Simulation summary

rhombohedral KPO₂NH (space group R3̄), (0001) surface plane, top layer H (out of KH), then O, N, P, K (out of KH) and O by r²SCAN → position of filled surface states above the valence band edge 0.44 eV, onset of empty surface states below the bulk CB edge 0.45 eV, azimuthally averaged tensile surface stress 0.4 N/m
tetragonal HfZr₄N₄ (space group I4/m), neutral vacancy on the Hf sublattice, Hf-rich limit by r²SCAN → formation energy of the unrelaxed defect 3.26 eV, Δμ_tot 0.0 Bohr magnetons
tetragonal Hg₂SnSiP₄ (space group I4̄), (110) surface plane, top layer P, then HgSn, from the bulk band edges by r²SCAN → IP 5.21 eV
WO(P2O7) (space group C2/m), interstitial Cu by r2SCAN+rVV10 with HSE06 band edges (remark: further charges may be stable) → (2+/+) defect level above the top of the valence band 1.70 eV, (2+/+) defect level below the bottom of the conduction band 1.89 eV, (+/0) defect level above the top of the valence band 2.89 eV, (+/0) defect level below the bottom of the conduction band 0.71 eV